Q: What does DFT (r2SCAN) give for Mn3Cu4Te [Amm2]?
A: The atomic volume is 14.6 Å³/atom.

Task: estimate the DFT (r2SCAN) result for V2Sn [I4/mmm].
Answer: calculated electronic band gap 0.53 eV

Q: What does DFT (r2SCAN) give for Rb2K2ZrPo4 [P-42c]?
A: The ρ_calc is 4.56 g/cc, the signed distance to the hull of all other phases (positive above) is -8 meV per atom and the energy of cohesion is 3.01 eV per atom.

Q: What does DFT (r2SCAN) give for barium copper nitride (Ba4CuN3) [P-6m2, #187]?
A: The formation energy per atom is -0.29 eV per atom.